compound, symmetry, system, functional, Bader charge of the F atom in charge state +1 [e], Bader charge of the F atom in charge state -1 [e]
triclinic ordered GeSe₀.₂₅S₀.₇₅, P1̄, "interstitial fluorine atom, ordered alloy", r²SCAN+rVV10, -0.75, -0.80